DFT results

At the rVV10 level, Mo2Se3Te (Pm, #6) shows a formation energy from the elements of -0.43 eV atom⁻¹.
According to r2SCAN+D3(BJ), Cu4Hg2SnGeS8 (Amm2) (remark: doubtful: it includes the strain energy of another functional's geometry) has a formation energy from the elements of -0.42 eV atom⁻¹.
At the LDA level, Mn2RhVSe8 (P-1, #2) (remark: doubtful: it includes the strain energy of another functional's geometry) shows a formation energy from the elements of -0.44 eV atom⁻¹.
At the MACE-MPA-0 (machine-learned potential) level, AgLiCs2Br2Cl2 (Pmm2, #25) shows a formation energy from the elements of -1.58 eV atom⁻¹.
According to HSE06, SnRaLi2Se4 (I-42m, #121) has a formation energy from the elements of -1.29 eV atom⁻¹.
At the PET-OMAD-S (machine-learned potential) level, YRuSi (P4/nmm) shows a formation energy from the elements of -0.86 eV atom⁻¹.
At the HSE06 level, Co2FeCr3Y2C2 (Fmmm, #69) (remark: not the ground state; doubtful: the cell isn't fully relaxed) shows a formation energy from the elements of 0.16 eV atom⁻¹.
At the PET-MAD-S 1.6 (machine-learned potential) level, HgPo (P3121, #152) shows a formation energy from the elements of -0.03 eV atom⁻¹.
At the SOGGA level, BaCaIrGa (R3m) (remark: doubtful: it includes the strain energy of another functional's geometry) shows a formation energy from the elements of -0.36 eV atom⁻¹.
At the PBEsol level, Cu4NaS4 (P-3m1, #164) shows a formation energy from the elements of -0.41 eV atom⁻¹.
According to r2SCAN, FePt2Ni6 (C2/m) has a formation energy from the elements of -0.09 eV atom⁻¹.
According to HSE06, MoSi3C4 (Cm, #8) (remark: doubtful: it includes the strain energy of another functional's geometry) has a formation energy from the elements of 0.16 eV atom⁻¹.
At the r2SCAN+SOC level, InMg2Ba6 (Fmmm, #69) (remark: doubtful: it includes the strain energy of another functional's geometry) shows a formation energy from the elements of -0.17 eV atom⁻¹.
According to MACE-MPA-0 (machine-learned potential), DyY2PdIn5 (Amm2) has a formation energy from the elements of -0.57 eV atom⁻¹.
According to PET-OMat-S (machine-learned potential), TiTaC (P3m1) has a formation energy from the elements of -0.64 eV atom⁻¹.
At the HSE06 level, MgCa2Te3 (Immm, #71) shows a formation energy from the elements of -1.52 eV atom⁻¹.